Simulation summary

Nb3HC2O(0001) slab (P-3m1, trigonal) / DFT (r2SCAN) / work function: 6.61 eV
Ca3Pd2 intermetallic (R-3, rhombohedral), (10-11) surface / RPBE (remark: on (10−11), nearest to Pd) / energy of N2's fragments side by side in RPBE: 0.92 eV
cesium titanium oxide (Cs3Ti8O16) (C2/m, monoclinic) / DFT (r2SCAN) (remark: the magnetic order is undecided) / net moment: 0.00 μB/atom
terbium copper silicide (TbCu2Si2) (I4/mmm, tetragonal), (112) surface / DFT (r2SCAN) / surface energy: 1.57 J/m2
TiSnB2O3N2 (P312, trigonal), neutral V_N defect, N-rich / DFT (r2SCAN) / defect formation energy: 8.10 eV
LaO(NO3) (lanthanum oxynitrate) (R32, rhombohedral) / DFT (r2SCAN) / shear modulus: 36 GPa / Young's modulus: 94 GPa
indium aluminum phosphide (In3AlP4) (P-43m, cubic) / DFT (r2SCAN) / volume: 24.3 Å³/atom
HfZrO4 (HZO) (I41/a, tetragonal) / hybrid DFT (HSE06) / theoretical least direct gap: 6.03 eV
lithium niobium vanadium oxide (Li3Nb2VO6) (Cmcm, orthorhombic) / DFT (r2SCAN) / density: 5.40 g/cm³ / energy above competing phases: 12 meV/atom / cohesive energy: 5.86 eV/atom
Al2SbAs (C2, monoclinic) / r2SCAN+rVV10 / shear modulus: 38 GPa / Young's modulus: 95 GPa
GdIn7TeSe19(10-2) slab (P1, triclinic) / r2SCAN+rVV10 / surface energy: 0.24 J/m2
Al3SbO7 (P-1, triclinic) / DFT (r2SCAN) / theoretical band gap: 3.95 eV